Calculated properties

La2 Pd4 Sb3 Sc1 [C222, no. 21], Y at the La position, 1 in 6 | rev-vdW-DF2 (remark: doubtful: it includes the strain energy of another functional's geometry) | substitution energy: 0.5 eV
Br6 Cd1 V2, Hf at the vanadium position in a sheet, 1 in 10 | r²SCAN+D3(BJ) (remark: doubtful) | net spin moment of the cell: 25 μB | largest spin moment on one atom: 2.712 μB
Al1 Ru6 Zr5 [Immm, no. 71], neutral Ru-on-Zr antisite defect (site 3 of 3), 24-atom cell, from the pure elements | r2SCAN | defect formation energy: 3.0 eV
Sc2PdCu [P4/mmm], neutral Sc vacancy, 32-atom cell | PBEsol | density of states within about 0.4 eV of the Fermi level: 0.737 states/eV per atom
Ir3Cu [C2/m], neutral Ir vacancy (next to 4 Cu and 8 Ir), 36-atom cell, Ir-rich | PBEsol | defect formation energy: 2.0 eV
Mn1 Mo1 V2 [F-43m, no. 216], (110) surface, 8.3 Å film | HSE06 (remark: doubtful: it includes the strain energy of another functional's geometry) | surface energy: 3.2 J/m2
Ag2 Br1 Cl3 Cs3 I1 [I-4m2, no. 119] | PBEsol | volume: 37 Å³/atom
Al1 Ga1 Pt2 Sr1 [I-4m2, no. 119], Pd at the Pt position, 1 in 10 | HSE06 | substitution energy: 0.5 eV
CuGaSn [R-3m], (10-11) surface, 11.0 Å film | PBEsol | surface energy: 0.9 J/m2
Cd1 Pb1 S2 [P1, no. 1], neutral S-on-Pb antisite defect (site 3 of 3), 24-atom cell, from the pure elements | TM (remark: doubtful: it includes the strain energy of another functional's geometry) | defect formation energy: 2.0 eV
Ca2CuF8 [C2/m], (100) surface, 8.9 Å film | GAM | theoretical band gap: 0.4 eV
6H-BaFeO3, La at the Ba position (site 2 of 2), 1 in 6 | LDA (remark: doubtful: it includes the strain energy of another functional's geometry) | substitution energy: -2.3 eV